First-principles data

[PBE+D3(BJ)] BiSbS3 [C2/m], sheet, 2 layers: mean distance to the nearest neighbour = 2.710 Å, height between the outermost atoms = 15.73 Å, mean spacing of the layers = 9.144 Å
[DFT-PBEsol] V3RuCo2Si3 [#44]: density of states within about 0.2 eV of the Fermi level = 0.521 states/eV per atom